According to vdW-DF2, orthorhombic K2TlBr3 [Immm, No. 71] (remark: doubtful) has a hole mass (harmonic mean over directions) of 1.101 m_e. According to r²SCAN, trigonal Ru5Co7 [P3m1, No. 156] has a density of states within about 0.4 eV of the Fermi level of 1.004 states/eV per atom, a spin polarisation near the Fermi level of -28.87 % and a largest spin moment on one atom of 1.900 μB. At the HISS level, PtAu2InBi [P3m1] shows a calculated band gap of 0.00 eV. At the PBEsol+DMFT level, Sr2RuAlO6 [Fm-3m] (-1% biaxial strain in the (001) plane) (remark: not the ground state) shows a largest lasting moment of a d shell in the paramagnet of 2.284 μB and a largest instantaneous moment of a d shell of 2.609 μB. At the vdW-DF-C09 level, trigonal SrCu2GeSb2 [P-3m1, No. 164] ((0001)-plane biaxial strain: +1%) shows a density of states within about 0.2 eV of the Fermi level of 0.130 states/eV per atom. At the DFT-LDA level, Heusler TiFe2Si shows a shear modulus (Hill average) of 161.4 GPa, a Young's modulus (Hill average) of 402.8 GPa, an elastic constant C11 of 501.1 GPa, an elastic constant C12 of 149.4 GPa and an elastic constant C44 of 152.4 GPa. According to LAK, AuBiF6 [Fm-3m] has a density of states within about 0.2 eV of the Fermi level of 0.468 states/eV per atom. At the r²SCAN+rVV10 level, rhombohedral magnesium cyanamide (MgCN2) [R-3m, No. 166] (uniaxial strain ε = -1% along [0001]) shows a mean electron mass of 0.95 m_e.